DFT-r2SCAN gives HfZrRh2Bi2 [Pm] a compression modulus of 136 GPa.
r2SCAN+rVV10 predicts that AgSe₄Sn₃ [Cmmm, #65] has a compression modulus of 62 GPa.
DFT-r2SCAN predicts that AlMgZr₂ [P4/mmm, #123] has a compression modulus of 81 GPa.
DFT-r2SCAN predicts that AgAs₄Ca₂Ni₃ [P4̄m2, #115] has a compression modulus of 100 GPa.
DFT-r2SCAN gives CoY₂Zn₃ [Cm, #8] a compression modulus of 71 GPa.
r2SCAN+rVV10 gives C₈H₁₂FeK₂N₁₂ [R3̄, #148] a compression modulus of 21 GPa.
DFT-r2SCAN predicts that Ga₄Mg₅ [C2/m, #12] has a compression modulus of 53 GPa.
DFT-r2SCAN gives Al₄Pt₂V [R3̄m, #166] a compression modulus of 159 GPa.
DFT-r2SCAN gives CuSc₃Sn₃ [C2/m, #12] a compression modulus of 80 GPa.
DFT-r2SCAN predicts that SSc₆Se₂Te₃ [C2/m, #12] has a compression modulus of 75 GPa.
DFT-r2SCAN gives Rh₅Si₂SnY₂ [P4/mbm, #127] a compression modulus of 161 GPa.
DFT-r2SCAN gives MgO₈P₂Sn [C2/m, #12] a compression modulus of 89 GPa.
DFT-r2SCAN predicts that HfNi9Sn2 [P4/mmm] has a compression modulus of 191 GPa.
DFT-r2SCAN gives Ba₂CuO₆Te [P1̄, #2] a compression modulus of 94 GPa.
DFT-r2SCAN predicts that Ni5Pt4 [I4/mmm] has a compression modulus of 221 GPa.
DFT-r2SCAN gives RhRuTa₂ [I4/mmm, #139] a compression modulus of 261 GPa.